DFT results

Formula	Symmetry	Functional	Result
monoclinic Cs₃Pm₂TbSe₆	C2/m, monoclinic	r2SCAN+rVV10	hole effective mass along the a axis 0.57 m_e; hole effective mass along b 0.58 m_e; hole effective mass perpendicular to the ab plane 3.7 m_e
orthorhombic Tl₂CuBrCl₃	Immm, orthorhombic	HSE06	theoretical band gap E_g 0.21 eV
tetragonal MgPd₂Bi	P4/mmm, tetragonal	r2SCAN	atomic volume 18.4 A^3/atom
tetragonal Ga₆Al	P4/mmm, tetragonal	r2SCAN	L* (CIELAB colour) 96; CIELAB red-green coordinate a* 0.00; CIELAB b* 0.00; CIE 1976 a,b chroma 0.00
Sr2AgAu4Ga3	P-4m2	r2SCAN	elastic tensor component C11 99.3 GPa; elastic tensor component C12 49.4 GPa; elastic tensor component C13 75.2 GPa; elastic tensor component C33 98.5 GPa; elastic tensor component C44 19.4 GPa; elastic tensor component C66 14.2 GPa
Hf2Ni9As	P4/mmm	r2SCAN	N(E_F) including spin-orbit coupling 0.32 per eV per atom
monoclinic Ca₃Mg₇Rh₄	C2/m, monoclinic	r2SCAN	Ca-3d N(E_F) per eV per Ca atom 0.25; Rh-4d N(E_F) per eV per Rh atom 0.31
monoclinic Cs₂TaNiSe₄	C2/c, monoclinic	r2SCAN+rVV10	shortest Ni–Se bond length 2.39 Å; shortest Ta–Se bond length 2.41 Å; shortest Cs–Se bond length 3.66 Å